[DFT-HSE06] rhombohedral Hf1 La3 Rb3 S8 in R-3m: computed band gap = 3.01 eV
[DFT-r2SCAN] Zr2ZnSi2 in C2/m: free-carrier plasma energy without interband screening = 2.20 eV, lowest principal unscreened plasma frequency = 1.94 eV, lowest plasmon frequency = 17.42 eV, solar absorptance of an opaque sample = 46 %, T_vis of a 10 nm film = 23 %, spectral width of the hyperbolic regime = 0.00 eV